NbW$_2$MoTe$_8$ (P3m1, No. 156) by r2SCAN+SOC → density of states within about 0.4 eV of the Fermi energy 0.284 states/eV per atom
Ge4Si11C (Pm), Ga substituting for Si (site 9 of 11), 1 in 22 by TM → density of states within about 0.4 eV of the Fermi energy 0.139 states/eV per atom
MoP$_2$ (Cmc2$_1$, No. 36), In replacing Mo, site fraction 1/12 by SG4 (remark: doubtful: it includes the strain energy of another functional's geometry) → substitutional energy 4.63 eV
Sc$_2$Te$_3$(010) surface (Immm, No. 71), 14.4 Å thick film by HISS (remark: doubtful: it includes the strain energy of another functional's geometry) → surface energy γ 0.30 J/m^2
BaYIn2 (P4/mmm), (110) surface, 5.5 Å film by GAM → density of states within about 0.2 eV of the Fermi energy 1.011 states/eV per atom
TaPt (P4/nmm, No. 129), Co replacing Pt, site fraction 1/16 by r2SCAN+rVV10 → substitutional energy 1.49 eV
TiSi$_3$O$_8$ (Immm, No. 71) by r²SCAN → VRH shear modulus G 181.3 GPa, polycrystalline Young's modulus (Hill) 449.1 GPa, mixing enthalpy with respect to P42/mnm TiO$_2$ and P42/mnm SiO$_2$ 76.09 meV atom⁻¹, Poisson's ratio (Voigt–Reuss–Hill average) 0.238, polycrystalline longitudinal sound velocity 11.14 km/s, polycrystalline shear wave velocity 6.530 km/s
TlCdBr$_3$(001) surface (Pnma, No. 62), 22.8 Å thick film by HSE → calculated smallest direct gap 3.897 eV